DFT results

PBEsol with spin-orbit coupling run on an α-In2Se3-type monolayer of AlGaSSe2 (Se-Al-S-Ga-Se from the bottom), the polar form is the one with its fourfold metal below, in the reversed form with its fourfold metal above, on the polar form's lattice (remark: not checked against measurements) finished: valence band maximum relative to the vacuum above (at Γ) = -4.564 eV, conduction band minimum relative to the vacuum above (at Γ) = -3.432 eV
PBEsol with a finer k-mesh on r2SCAN+rVV10 geometries run on a shorted capacitor of polar (Pca21) Hf0.5Zr0.5O2 (001) between Mo(110) electrodes, 8 cation planes thick, ordered alloy, bcc Mo strained to fit the film, abrupt single-domain model, polarization counted from cubic fluorite, with Y in place of all the outermost cations and 1/2 O removed for each outermost cation at its top interface, at the bottom electrode (remark: the same calculation in r2SCAN+rVV10 missed its lab check; includes any change in the interface's bonding) finished: change in the electron barrier on polarization switching (pointing away from the electrode minus toward it) = 0.07 eV
RPBE//r2SCAN+rVV10 run on hydroxylated monoclinic ZrO2(-111), with 2.3 terminal OH, 2.3 bridging OH and 2.3 H2O per nm², etch step *Zr + *OH + HF(g) + HF(g) → *Zr-F + HF(g) + H2O(g) (HF turning OH into H2O, with a second HF as the proton's relay), 1.33 nm² cell (remark: not checked against measurements; a higher saddle may lie on the way; a lower path may exist; the saddle covers only a later part of the step) finished: activation barrier (from the start of the path) = 0.35 eV, transition-state energy (relative to the separated reactants) = -0.78 eV, overall barrier (largest rise from any state to a later one, desorption included) = 0.56 eV
HSE06 on r2SCAN geometries run on Ga-Zn-O in the amorphous phase (Ga:Zn at. ratio 1:5), O atom (bonded to 2 Ga and 1 Zn; 2.86 Å from the defect) at interstitial H (charge -1; as H on metal; nearest metals Zn at 1.7 Å, Zn at 1.8 Å, Zn at 2.9 Å, Zn at 3.0 Å and Ga at 3.1 Å) (remark: such values missed their lab check; a learned potential made the glass; usually not the lowest form at this charge) finished: quadrupole coupling C_Q of ¹⁷O = 5.69 MHz
optB88-vdW//rev-vdW-DF2 run on the reaction CH3CH2I* → CH3CHI* + H* on Ru(0001) precovered with 1.3 dmbd per nm², 1.59 nm² cell, dmbd: 2,3-dimethylbutadiene (remark: the same calculation in rev-vdW-DF2 missed its lab check on clean surfaces' barriers; any barrier to entering the layer is left out; only an estimate, as no saddle converged; further bonds break past the saddle; the top lies below the separated reactants or products) finished: energy of the transition state relative to the gas-phase reactant = -0.52 eV
r2SCAN run on a-InGaZnO (In:Ga:Zn = 1:1:2), Ga atom (bonded to 4 O; 3.43 Å from the defect) at an O vacancy (charge +2; the missing O was bonded to 4 In; nearest metals In at 2.3 Å, In at 2.4 Å, In at 2.4 Å, Zn at 2.8 Å and In at 3.3 Å) (remark: not checked against measurements; a learned potential made the glass; includes a lasting rearrangement of the glass; without the cell's charged background, about 0.2 eV higher per unit of positive charge; with the core hole its sign may differ) finished: initial-state Ga 1s binding-energy shift (relative to its element's mean in the defect-free film) = -0.07 eV, initial-state Ga 1s binding-energy shift (relative to the same atom without the defect) = 0.11 eV
DD-RSH-CAM run on Al7BN8 [Cm], Pt(i), alloy with an ordered atomic arrangement (remark: a lower state may be missing; spin-orbit coupling matters here, and is left out; less sure for a partly filled d or f shell; a charge may not be stable; the carriers may be the host's own; this method missed its lab check) finished: transition level above valence band (-2/-4) = 5.69 eV, transition level below conduction band (-2/-4) = 0.21 eV
HSE06 on r2SCAN geometries run on amorphous In-Ga-Zn oxide (In:Ga:Zn = 3:1:2), O atom (bonded to 2 In and 1 Ga; 3.34 Å from the defect) at an O vacancy with one H 4.0 Å away (charge -1; as H on metal; the missing O was bonded to 2 In and 2 Zn; the metals nearest to the vacant site are In at 1.3 Å, In at 1.7 Å, In at 2.8 Å, Zn at 3.8 Å and Ga at 3.8 Å) (remark: such values missed their lab check; a learned potential made the glass; metals trap two of the electrons, and in HSE06 such forms are almost never as stable as charge +1) finished: quadrupole coupling C_Q of ¹⁷O = 5.19 MHz
r2SCAN ΔSCF on r2SCAN+rVV10 geometries run on bare MgO(100), F atom (bonded to C, and to Mg of the surface) of intact adsorbed hexafluoroacetylacetone (enol), coverage 0.71 per nm² (remark: its lab check passed, but had no case like this; at best metastable, as a reacted form is lower; a bond of the surface opens) finished: core-level F 1s binding energy (from the vacuum level of the adsorbate-free surface, calibrated to one measured line) = 692.85 eV
r2SCAN run on P-4m2 GaAlAs2 with 3.4×10²⁰ Cd atoms/cm³ occupying 3.12% of the Al positions, long-range-ordered alloy, regularly spaced neutral dopants, constrained to the pristine r2SCAN cell, no SO coupling (remark: the same calculation in HSE06 missed its lab check) finished: theoretical change in the band gap on doping (between the host-like band edges) = -0.077 eV
r2SCAN on HSE06 geometries run on β-Ga2O3 [C2/m], Li(Ga), charge 0, spin 1, on the Ga site with 4 O at a mean 1.84 Å, about C1 symmetry, nucleus: Ga with 4 O at 1.82 to 1.89 Å, 3.54 Å from the atom with the most spin (remark: the isotropic part lacks core polarization; in a test radical the isotropic part was over 25% off the all-electron value) finished: isotropic ⁶⁹Ga hyperfine coupling a = -40.8 MHz, axial ⁶⁹Ga hyperfine coupling b (A∥ = a + 2b) = 0.71 MHz
DD-PBE0 on HSE06 geometries run on m-HfO2, Zr(Hf)-La(Hf) associate, charge 0, spin 1/2, about C1 symmetry, nucleus: O with 1 O at 2.09 Å and 4 Hf at 2.19 to 2.46 Å, 2.09 Å from the atom with the most spin finished: isotropic ¹⁷O hyperfine coupling a = -72.6 MHz, axial ¹⁷O hyperfine coupling b (A∥ = a + 2b) = -72.8 MHz, quadrupole coupling eQVzz/h of ¹⁷O = -7.03 MHz, net spin on the atom (in its Voronoi cell) = 0.447 electrons
PBEsol on rescaled r2SCAN geometries run on Al2Pt [Fm-3m], I(i), kick-out configuration with I on the Pt site, in equilibrium with 1 bar I2, provided no compound precipitates (remark: not checked against measurements; the lowest interstitial has a host atom off its site, which may take a high barrier to reach; in the undisturbed crystal it would dissolve less, bind to vacancies much more strongly and perhaps move faster) finished: log10 of the solubility in I atoms per host atom (100 °C) = -28.3, log10 of the solubility in I atoms per host atom (400 °C) = -17.5, log10 of the solubility in I atoms per host atom (800 °C) = -12.5
DD-r2SCAN run on 4H-SiC [P6_3mc], Mg(Si)-As(Si) associate, charge-state-specific ground-state geometry (remark: not checked against measurements) finished: relaxation volume (charge +1, Fermi level at the valence band top) = 9.2 Å³, relaxation volume (charge +1, Fermi level at the conduction band bottom) = 9.7 Å³, slope of the formation energy with tensile biaxial strain in the (001) plane (charge +1, Fermi level at the valence band top) = -237 meV/%, slope of the formation energy with tensile strain under uniaxial stress along [100] (charge +1, Fermi level at the valence band top, minimum over orientations) = -96 meV/%, slope of the formation energy with tensile strain under uniaxial stress along [100] (charge +1, Fermi level at the valence band top, maximum over orientations) = -91 meV/%
DD-r2SCAN run on Si2N2O [Cmc21], vanadium (V, which isn't a vacancy) on Si's site, net spin 1 μB at charge 0 and 2 μB at charge -1 (remark: such values missed their lab check) finished: emission width at 0 K (electron capture at charge 0) = 0.64 eV, emission width at 0 K (hole capture at charge -1) = 0.63 eV
r2SCAN+rVV10 run on a-Al3O3N, reaction Al-O + HBr → Al-Br + H-O of one molecule with one Al-O bond, attack at Al bearing 2 O and 2 N, one 1.76 Å bond chosen as representative, leaving O attached to 3 Al with its other bonds 93° and 137° from it (remark: this method missed its lab check on reaction energies; a learned potential made the glass; other bonds change too; the search is unsure in glasses with a metal; the attacked bond doesn't fully break) finished: reaction energy (from the free gas and the empty glass, negative if favourable) = 2.97 eV